* V_O–2F complex near the a-SiO2/β-Ga2O3(-201) interface, 1.0 Å into β-Ga2O3 from interface 1: HSE06 (remark: one site in one model; not checked against measurements) E_bind(2 F) referenced to free atoms, positive for binding, q = 0 for both initial and final states 9.39 eV, binding energy (positive if bound) relative to 2 free F atoms (Fermi level at the VBM of β-Ga2O3) 4.48 eV, binding energy (positive if bound) relative to 2 free F atoms (Fermi level at mid-gap of β-Ga2O3) 8.68 eV, binding energy (positive if bound) relative to 2 free F atoms (Fermi level at the CBM of β-Ga2O3) 9.39 eV
* O vacancy decorated with 2 F atoms near the amorphous La2O3/amorphous HfO2 interface, 0.5 Å into the a-HfO2 from interface 1: HSE06 (remark: one site in one model; includes a wider rearrangement of the stack; not checked against measurements) E_bind(2 F) referenced to free atoms, positive for binding, q = 0 for both initial and final states 13.05 eV, E_bind(2 F) referenced to free atoms, positive for binding, at EF = EC of a-La2O3 12.30 eV
* V_O + 2F defect close to the interface of Al2O3 on In0.5Ga0.5As(001) with cation termination, In0.5Ga0.5As side, 0.1 Å from interface 1, i.e. the upper (001) face of In0.5Ga0.5As with cation termination meeting Al2O3: HISS (remark: one site in one model; not checked against measurements) E_bind(2 F) referenced to free atoms, positive for binding, q = -2 for both initial and final states 11.35 eV
* O vacancy decorated with 2 F atoms near the amorphous La2O3/amorphous SiO2 interface, 1.8 Å into the a-La2O3 from interface 1: HISS (remark: one site in one model; the defect moves or rebonds away from this site; a lower structure may be missing; includes a wider rearrangement of the stack; not checked against measurements) E_bind(2 F) referenced to free atoms, positive for binding, q = +2 for both initial and final states 8.86 eV, energy released on binding 2 free F atoms, for EF = E_VBM of amorphous La2O3 8.86 eV, E_bind(2 F) referenced to free atoms, positive for binding, at EF = midgap of a-La2O3 10.00 eV